DFT results

- Fr2S2O6 in P63mc: r2SCAN S–O nearest-neighbor distance 1.46 angstrom, Fr–O nearest-neighbor distance 3.25 angstrom
- Y6CoAs2 in Imm2: r2SCAN Y–Co nearest-neighbor distance 2.71 angstrom, Y–As nearest-neighbor distance 3.07 angstrom
- La2FeCo3Si4 in P-4m2: r2SCAN Co–Si nearest-neighbor distance 2.30 angstrom, Fe–Si nearest-neighbor distance 2.31 angstrom, La–Si nearest-neighbor distance 3.18 angstrom
- Na2SrThBr8 in P2/m: r²SCAN+rVV10 Na–Br nearest-neighbor distance 2.83 angstrom, Th–Br nearest-neighbor distance 2.83 angstrom, Sr–Br nearest-neighbor distance 2.92 angstrom